Calculated properties

Formula, Symmetry, Case, Functional, Work function [eV]
Ta3CSe3, R-3, "sheet, 1 layer", LDA, 5.08
In2Al, Fddd, "(010) surface, 4.8 Å film", r2SCAN, 4.28
TaAu2Cu(110) surface, "P4mm, tetragonal", t_film = 8.1 Å, r²SCAN+SOC, 4.63
Pd3CuGa2(110) surface, "P4/mmm, tetragonal", t_film = 6.6 Å, LDA, 4.99
ZrInAl2(100) surface, "I-4m2, tetragonal", t_film = 8.0 Å, r2SCAN, 4.23
V4Pd5(001) surface, "I4/mmm, tetragonal", t_film = 7.4 Å, r2SCAN, 4.33
CaMnRuSi2(100) surface, "I-4m2, tetragonal", t_film = 4.0 Å, BEEF-vdW, 3.69
NbMoSi(10-10) surface, "P-62m, hexagonal", t_film = 17.9 Å, r2SCAN, 4.33